Calculated properties

Compound; Symmetry; Theory; Remark; Formation energy per atom [eV per atom]; experiment
SnGe; No. 186; revTPSS; doubtful: it includes the strain energy of another functional's geometry; 0.0; -
Pb2SnHfO6; R3m; SCAN; doubtful: it includes the strain energy of another functional's geometry; -2.2; -
ScNbAs2; No. 187; SevenNet-0+D3(BJ) (machine-learned potential); -; -1.0; -
TaSi5C6; P31m; PBE; -; -0.1; -
InBN2; No. 51; rVV10; -; 0.0; -
Pt2CuZn; No. 225; PET-MAD-S 1.6 (machine-learned potential); -; -0.4; -
Ag2AlGaTe4; No. 82; PBEsol; -; -0.2; -
AlPSe4; No. 23; r2SCAN+D3(BJ); -; -0.5; -
Pt3PdSi2; No. 38; WC; doubtful: it includes the strain energy of another functional's geometry; -0.7; -
Zn2AsBr; No. 166; r2SCAN; -; -0.4; -
SnPbSeTe; R3m; rev-vdW-DF2; -; -0.4; -
GeHf5N8; No. 6; SCAN; doubtful: it includes the strain energy of another functional's geometry; -1.5; -
BaSrTi2O6 (BST 50/50); No. 225; PBEsol; -; -3.2; -
Rb3KMn2O6; No. 193; PBE+U; -; -1.6; -
In4Al2P3N3; No. 8; PET-OMat-S (machine-learned potential); -; -0.2; -
Ta2Ir3Pt3B2; No. 99; PBEsol; doubtful: it includes the strain energy of another functional's geometry; -0.2; -
Be3ZnO3Se; No. 6; AM05; -; -1.7; -
VNi2Si; No. 225; optB86b-vdW; -; -0.4; -
InAlN2; No. 123; PET-MAD-S 1.6+D3(BJ) (machine-learned potential); -; -0.5; -
NaRb3H4; No. 47; PBE; -; -0.1; -
EuBi2Ta2O9; No. 41; PBE+U; -; -2.8; -
FeHI; No. 194; SevenNet-0 (machine-learned potential); "not the ground state; doubtful: it relaxed to a cell whose proportions differ from the given one's by over 8%"; 0.2; -
CsPbCl3 (caesium lead chloride); No. 140; optB86b-vdW; doubtful: it includes the strain energy of another functional's geometry; -1.7; -
In3PAs2; No. 156; PBEsol; -; -0.2; -
WO3; P4/nmm; r2SCAN+rVV10; doubtful: it includes the strain energy of another functional's geometry; -2.3; WO3 (yellow, P21/c): formation enthalpy -840 kJ/mol (298 K)
PbHgS2; R3m; PBE; doubtful: it includes the strain energy of another functional's geometry; -0.3; -
Li2SrTa2Te7; No. 139; PBEsol; -; -0.4; -
SnGe3; No. 187; PET-MAD-S 1.6+D3(BJ) (machine-learned potential); -; 0.1; -
CdZn3O4; No. 121; PBE+D4; doubtful: it includes the strain energy of another functional's geometry; -1.4; -
PbGeO4; Cmmm; PBE; -; -1.0; -
Cu2Mn2AsSb; No. 99; PW91; "not the ground state; doubtful: it includes the strain energy of another functional's geometry"; 0.1; -
Sr3HfTiO7; No. 107; PBEsol; -; -3.3; -